compound, space group, theory, remark, density of states within about 0.4 eV of the Fermi energy [states/eV per atom]
Si2GeSn, P3m1, MS2, -, 0.069
tetragonal Li₂Fe₂PAs, P4mm, PBEsol, "doubtful: the average over energy may be far from the value at the Fermi level itself, and can even change the other way", 0.549
IrWO5, Amm2, r2SCAN, -, 0.249
orthorhombic niobium carbide (NbC), Immm, PBE, -, 0.360